First-principles data

According to r2SCAN, melt-quenched amorphous Ge<sub>0.34</sub>Te<sub>0.53</sub>Se<sub>0.13</sub> (remark: a learned potential made the glass) has a static dielectric constant of 23.8.
According to r2SCAN, amorphous Si51Al31Y18 oxynitride with 15% N (remark: a learned potential made the glass) has a computed band gap including tail states of 3.95 eV.
According to r2SCAN+rVV10, amorphous Ge37S63 (remark: a learned potential made the glass) has a mass density of 2.968 g cm⁻³, a tensile modulus of 22.2 GPa, a mean coordination number ⟨r⟩ of 2.71, an average bond length d<sub>avg</sub> of 2.248 angstrom and an energy of formation of -0.275 eV/atom.
According to r2SCAN with HSE06's shift, melt-quenched amorphous Hf<sub>0.51</sub>Zr<sub>0.29</sub>Si<sub>0.2</sub>O<sub>2</sub> (remark: a learned potential made the glass) has a computed optical gap E<sub>opt</sub> from Tauc extrapolation of 5.45 eV and a refractive index at 633 nm of 1.994.
At the r2SCAN+rVV10 level, melt-quenched amorphous Ga<sub>0.5</sub>Sn<sub>0.27</sub>W<sub>0.14</sub>Hf<sub>0.09</sub>O<sub>1.89</sub> (remark: a learned potential made the glass) shows a mass density of 6.325 g cm⁻³, a tensile modulus of 110 GPa, a mean number of nearest neighbours around a cation of 5.22, an average bond length d<sub>avg</sub> of 1.968 angstrom and an energy of formation of -2.12 eV/atom.
According to r2SCAN with HSE06's shift, amorphous Ge15As7Se64Te14 (remark: a learned potential made the glass) has a refractive index at 1550 nm of 2.741.
At the r2SCAN level, a-Fe<sub>0.67</sub>Nb<sub>0.2</sub>B<sub>0.13</sub> (remark: a learned potential made the glass) shows a mass density of 7.790 g cm⁻³, a mean coordination number ⟨r⟩ of 12.3, an average bond length d<sub>avg</sub> of 2.596 angstrom and an energy of formation of 0.0657 eV/atom.
According to r2SCAN+rVV10, melt-quenched amorphous B–N–H (68 at.% B, 5 at.% N and 27 at.% H, mass density 1.439 g cm⁻³) (remark: a learned potential made the glass) has a tensile modulus of 82.3 GPa, a mean coordination number ⟨r⟩ of 5.59, an average bond length d<sub>avg</sub> of 1.767 angstrom, an energy of formation of 0.00567 eV/atom and a P of -1.5 GPa.
According to r2SCAN with HSE06's shift, amorphous Zr84Sc16 oxide (remark: a learned potential made the glass) has a computed optical gap E<sub>opt</sub> from Tauc extrapolation of 5.05 eV and a refractive index at 633 nm of 2.201.
At the r2SCAN+rVV10 level, melt-quenched amorphous Ti<sub>0.85</sub>Ge<sub>0.15</sub>O<sub>2</sub> (remark: a learned potential made the glass) shows a mass density of 3.925 g cm⁻³, a tensile modulus of 105 GPa, a mean number of nearest neighbours around a cation of 5.43, an average bond length d<sub>avg</sub> of 1.925 angstrom and an energy of formation of -3.04 eV/atom.
At the r2SCAN with HSE06's shift level, melt-quenched amorphous As<sub>0.17</sub>Te<sub>0.42</sub>Se<sub>0.21</sub>S<sub>0.2</sub> (remark: a learned potential made the glass) shows a refractive index at 1550 nm of 4.031.
At the r2SCAN with HSE06's shift level, amorphous Si67B17Zn16 oxide (remark: a learned potential made the glass) shows a computed optical gap E<sub>opt</sub> from Tauc extrapolation of 5.72 eV and a refractive index at 633 nm of 1.504.
According to r2SCAN with HSE06's shift, melt-quenched amorphous Al<sub>0.65</sub>Si<sub>0.19</sub>La<sub>0.16</sub>O<sub>1.595</sub> (remark: a learned potential made the glass) has a refractive index at 633 nm of 1.715.
According to r2SCAN with HSE06's shift, melt-quenched amorphous Ge<sub>0.2</sub>As<sub>0.21</sub>Se<sub>0.39</sub>S<sub>0.2</sub> (remark: a learned potential made the glass) has a refractive index at 1550 nm of 2.535.
At the HSE06 level, melt-quenched amorphous Si<sub>0.89</sub>Ta<sub>0.11</sub>O<sub>2.055</sub> (remark: a learned potential made the glass) shows a computed band gap including tail states of 5.95 eV.
At the r2SCAN+rVV10 level, amorphous 44.8SiO2–21.2La2O3–20.6HfO2–13.3TiO2 (mol%) (remark: a learned potential made the glass) shows a mass density of 5.279 g cm⁻³, a tensile modulus of 86.9 GPa, a mean number of nearest neighbours around a cation of 5.70, an average bond length d<sub>avg</sub> of 2.144 angstrom and an energy of formation of -3.45 eV/atom.
According to r2SCAN with HSE06's shift, amorphous Zr77Ti23 oxide (remark: a learned potential made the glass) has a computed optical gap E<sub>opt</sub> from Tauc extrapolation of 4.43 eV and a refractive index at 633 nm of 2.276.
According to r2SCAN+rVV10, melt-quenched amorphous SiCaO<sub>x</sub>N<sub>y</sub> (Si:Ca = 78:22, O:N = 46:54) (remark: a learned potential made the glass) has a mass density of 2.833 g cm⁻³, a tensile modulus of 136 GPa, a mean number of nearest neighbours around a cation of 4.45, an average bond length d<sub>avg</sub> of 1.927 angstrom and an energy of formation of -2.01 eV/atom.
According to r2SCAN, melt-quenched amorphous La<sub>0.3</sub>Hf<sub>0.26</sub>Ta<sub>0.22</sub>Y<sub>0.22</sub>O<sub>1.85</sub> (remark: a learned potential made the glass) has a static dielectric constant of 19.5.
At the r2SCAN with HSE06's shift level, amorphous Ge26Si26Se48 (remark: a learned potential made the glass) shows a refractive index at 1550 nm of 2.866.
According to r2SCAN+rVV10, melt-quenched amorphous Si<sub>0.73</sub>Na<sub>0.2</sub>Zr<sub>0.07</sub>O<sub>1.7</sub> (remark: a learned potential made the glass) has a mass density of 2.588 g cm⁻³, a tensile modulus of 65.8 GPa, a mean number of nearest neighbours around a cation of 4.42, an average bond length d<sub>avg</sub> of 1.872 angstrom and an energy of formation of -2.94 eV/atom.
At the r2SCAN+rVV10 level, amorphous 65.3Al2O3–34.7BaO (mol%) (remark: a learned potential made the glass) shows a mass density of 3.641 g cm⁻³, a tensile modulus of 88.0 GPa, a mean number of nearest neighbours around a cation of 4.90, an average bond length d<sub>avg</sub> of 2.120 angstrom and an energy of formation of -3.24 eV/atom.
According to r2SCAN+rVV10, melt-quenched amorphous AlHfZrO<sub>x</sub>N<sub>y</sub> (Al:Hf:Zr = 43:29:28, O:N = 79:21) (remark: a learned potential made the glass) has a mass density of 6.067 g cm⁻³, a tensile modulus of 148 GPa, a mean number of nearest neighbours around a cation of 5.41, an average bond length d<sub>avg</sub> of 2.026 angstrom and an energy of formation of -3.04 eV/atom.
At the r2SCAN+rVV10 level, amorphous In47Sn39Ga14 oxide (remark: a learned potential made the glass) shows a mass density of 6.582 g cm⁻³, a tensile modulus of 116 GPa, a mean number of nearest neighbours around a cation of 5.62, an average bond length d<sub>avg</sub> of 2.092 angstrom and an energy of formation of -1.80 eV/atom.
According to r2SCAN with HSE06's shift, melt-quenched amorphous Ta<sub>0.37</sub>Hf<sub>0.35</sub>Ge<sub>0.22</sub>W<sub>0.06</sub>O<sub>2.245</sub> (remark: a learned potential made the glass) has a computed optical gap E<sub>opt</sub> from Tauc extrapolation of 4.47 eV and a refractive index at 633 nm of 1.993.
According to r2SCAN, melt-quenched amorphous In<sub>0.17</sub>Si<sub>0.06</sub>Sb<sub>0.2</sub>Se<sub>0.57</sub> (remark: a learned potential made the glass) has a static dielectric constant of 21.9.
According to r2SCAN with HSE06's shift, melt-quenched amorphous Ta<sub>0.72</sub>La<sub>0.16</sub>Al<sub>0.12</sub>O<sub>2.22</sub> (remark: a learned potential made the glass) has a computed optical gap E<sub>opt</sub> from Tauc extrapolation of 4.81 eV and a refractive index at 633 nm of 2.048.
According to r2SCAN with HSE06's shift, melt-quenched amorphous Sn<sub>0.62</sub>In<sub>0.27</sub>Al<sub>0.11</sub>O<sub>1.81</sub> (remark: a learned potential made the glass) has a computed optical gap E<sub>opt</sub> from Tauc extrapolation of 2.34 eV and a refractive index at 633 nm of 2.050.
At the r2SCAN+rVV10 level, amorphous Ge40Te60 (remark: a learned potential made the glass) shows a mass density of 5.505 g cm⁻³, a tensile modulus of 25.1 GPa, a mean coordination number ⟨r⟩ of 2.84, an average bond length d<sub>avg</sub> of 2.710 angstrom and an energy of formation of 0.0594 eV/atom.
According to r2SCAN+rVV10, melt-quenched amorphous Al<sub>0.64</sub>Nb<sub>0.19</sub>Ti<sub>0.17</sub>O<sub>1.775</sub> (remark: a learned potential made the glass) has a mass density of 3.793 g cm⁻³, a tensile modulus of 132 GPa, a mean number of nearest neighbours around a cation of 5.04, an average bond length d<sub>avg</sub> of 1.875 angstrom and an energy of formation of -3.15 eV/atom.
At the r2SCAN with HSE06's shift level, melt-quenched amorphous Ge<sub>0.33</sub>Se<sub>0.34</sub>S<sub>0.33</sub> (remark: a learned potential made the glass; this method failed a lab check: Tauc gap, between like materials) shows a computed optical gap E<sub>opt</sub> from Tauc extrapolation of 1.81 eV.
According to HSE06, melt-quenched amorphous Ge<sub>0.18</sub>As<sub>0.13</sub>Se<sub>0.69</sub> (remark: a learned potential made the glass) has a computed band gap excluding tail states of 2.35 eV.